Simulation summary

crystal & space group & system & method & remark & result \\
\hline
NbAu2 & P6/mmm & Co substituting for Nb, 1 in 9 & MACE-MPA-0 (machine-learned potential) & - & ΔE$_{sub}$ 1.92 eV \\
TiV$_3$In$_2$C$_2$ & P3m1 & neutral vanadium vacancy (site 1 of 3), 32 atoms per supercell & BLYP & - & density of states N(E) averaged over approximately E$_F$ ± 0.4 eV 0.624 states/eV per atom \\
La$_2$Ni$_4$P$_3$ & I$\bar{4}$m2 & - & r2SCAN+rVV10 & - & density of states N(E) averaged over approximately E$_F$ ± 0.2 eV 0.269 states/eV per atom \\
MgZr$_2$Mo (110) & P4/mmm & d$_{slab}$ = 7.2 Å & HSE12s & - & work function Φ 4.05 eV \\
Ruddlesden-Popper Sr$_3$Fe$_2$O$_6$ (101) & - & d$_{slab}$ = 3.7 Å & r2SCAN+rVV10 & not the ground state & surface energy σ 0.99 J/m^2 \\
SrScPd$_2$Al & I$\bar{4}$m2 & neutral O at an interstitial site, 25 atoms per supercell & DFT (r2SCAN) & - & density of states N(E) averaged over approximately E$_F$ ± 0.4 eV 0.592 states/eV per atom \\
SrMo$_2$Si$_2$C & P4/mmm & substitutional O on the C site, 1-in-4 replacement & DFT (PBEsol) & - & ΔE$_{sub}$ -2.93 eV \\
HgZn$_3$S$_3$Te & R3m & neutral Zn vacancy (site 2 of 3), 32-atom supercell, referenced to the pure elements & DFT (PBEsol) & doubtful & formation energy 1.27 eV \\
CsCuBr$_3$ (100) & I4/mmm & d$_{slab}$ = 11.0 Å & hybrid DFT (HSE06) & - & VBM depth below vacuum 6.44 eV \\
Sc$_6$AsS$_5$ (010) & C2/m & d$_{slab}$ = 11.0 Å & r2SCAN+rVV10 & - & work function Φ 2.91 eV \\
Ba2AuGa3Ge4 & P-4m2 & neutral Au-on-Ga antisite (5-fold site), 40-atom cell, from the pure elements & DFT (r2SCAN) & - & formation energy -0.51 eV \\
Fr$_2$SnI$_4$ (100) & I4/mmm & d$_{slab}$ = 9.2 Å & MS0 & - & VBM depth below vacuum 4.67 eV \\
ZrPt$_2$S$_6$ & C2/m & 2D slab, 1 monolayer & SevenNet-l3i5+D3(BJ) (machine-learned potential) & - & cleavage energy E$_{cl}$ 0.55 J/m^2 \\
In$_2$Al$_2$N$_3$P & Pm & neutral interstitial P, 32-atom supercell, referenced to the pure elements & SevenNet-0 (machine-learned potential) & - & formation energy 1.61 eV \\
PdBiSe & P213 & (001) surface, 6.4 Å film & r2SCAN+SOC & - & electron affinity (EA) 4.48 eV \\
MgRh$_3$In$_2$ & P$\bar{3}$m1 & - & DFT-LDA & doubtful: it includes the strain energy of another functional's geometry & ΔE$_f$ -0.50 eV per atom \\
Au$_3$Sb$_2$ (010) & Pbam & d$_{slab}$ = 12.6 Å & hybrid DFT (HSE06) & - & work function Φ 4.62 eV \\
MnCuGa & P-6m2 & - & hybrid DFT (HSE06) & - & net magnetization 1.28 μB per atom \\
HfTiPt3 & Cmcm & - & SCAN & - & density of states N(E) averaged over approximately E$_F$ ± 0.4 eV 0.524 states/eV per atom \\
NbMoN & P3m1 & substitutional Pb on the Nb site, 1-in-9 replacement & DFT (r2SCAN) & - & density of states N(E) averaged over approximately E$_F$ ± 0.4 eV 0.609 states/eV per atom \\
FeCoAl$_2$ & - & (110) thin film, roughly 8 angstroms thick & DFT (r2SCAN) & - & calculated band gap 0.00 eV \\
γ-MoC & P-6m2 & Hf substituting for Mo, 1 in 18 & r2SCAN+SOC & - & density of states N(E) averaged over approximately E$_F$ ± 0.4 eV 0.283 states/eV per atom \\
Y2Pt3CuGe4 & P-4m2 & neutral Pt vacancy (4-fold site), 30-atom cell & r2SCAN+SOC & - & density of states N(E) averaged over approximately E$_F$ ± 0.4 eV 0.404 states/eV per atom \\
WMoCr & P3m1 & - & PET-OMat-S (machine-learned potential) & - & G$_{VRH}$ 117.5 GPa; Young's modulus (Voigt–Reuss–Hill average) 305.8 GPa; elastic constant C$_{11}$ 404.3 GPa; elastic constant C$_{12}$ 176.3 GPa; elastic constant C$_{13}$ 186.8 GPa; elastic constant C$_{33}$ 399.7 GPa \\
η-AuSn$_4$ (001) & Ccce & d$_{slab}$ = 6.5 Å & DFT (r2SCAN) & doubtful & density of states N(E) averaged over approximately E$_F$ ± 0.2 eV 0.545 states/eV per atom \\
In$_4$GeS$_3$ (100) & Pmmn & d$_{slab}$ = 13.9 Å & DFT (r2SCAN) & - & average nearest-neighbor distance 2.632 Å; geometric slab thickness excluding atomic radii 11.59 Å; min. internuclear distance 2.547 Å \\
GaAl5 & P-6m2 & - & hybrid DFT (HSE06) & doubtful & density of states N(E) averaged over approximately E$_F$ ± 0.2 eV 0.373 states/eV per atom \\
Hf$_2$TaIr (110) & P4/mmm & d$_{slab}$ = 9.2 Å & DFT (r2SCAN) & - & density of states N(E) averaged over approximately E$_F$ ± 0.2 eV 0.784 states/eV per atom \\
BaSr$_3$O$_8$ & Fmmm & - & DFT (PBEsol) & - & atomic volume 15.6 Å^3/atom \\
InGa3P3Sb & Pmm2 & Sn substituting for Sb, 1 in 4 & r2SCAN+D3(BJ)+SOC & doubtful: it includes the strain energy of another functional's geometry & ΔE$_{sub}$ 0.46 eV \\
W$_2$MoGe$_2$Si$_4$ (110) & I4mm & d$_{slab}$ = 9.1 Å & hybrid DFT (HSE06) & - & work function Φ 4.25 eV \\
SiBiTe$_3$ & R$\bar{3}$ & - & sX-LDA & - & electron effective mass m* 0.14 m_e \\